First-principles data

LaPd2In2 (P21/m) by r2SCAN meta-GGA -> avg. Bader charge (La) 1.58 e, avg. Bader charge (Pd) -0.98 e, avg. Bader charge (In) 0.19 e
ReCrLaO6 (P-31c) by r2SCAN+U -> energy separation to the next valence band of the same spin 0.00 eV
Al2Ru3Nb (P4/mmm) by r2SCAN meta-GGA -> product of resistivity and electron mean free path along the least favourable axis 15.0 ×10⁻¹⁶ Ω m²
Rh8Ta (I4/mmm) by r2SCAN meta-GGA -> width of the hyperbolic region 0.00 eV, mean imaginary part of the interband dielectric function from 800 to 2500 nm 84